Formula, System, Theory, Remark, Integrated s spin density within the atom's PAW sphere [electrons], p-electron spin moment of the atom within its PAW sphere [electrons], d-orbital spin population in the atom's PAW sphere [electrons]
amorphous InGaZnO4, "In atom (neighbours O at 2.15, 2.15, 2.28, 2.28 and 2.43 Å; nearest metal Zn at 2.98 Å; 1.89 Å from the defect) with the most spin in its sphere at an O vacancy (charge +1; the missing O was bonded to 1 In, 1 Ga and 1 Zn; nearest metals In at 1.9 Å, Zn at 2.1 Å, Ga at 2.3 Å, In at 3.0 Å and In at 3.4 Å)", r2SCAN, a learned potential made the glass; it may ionize in a larger cell; this form is never the stable one in HSE06, 0.109, 0.043, 0.002